First-principles data

At the HSE06 level, YRhIn2 (No. 63) shows a min. optical phonon freq. at Γ (imag. as negative) of 82.56 1/cm.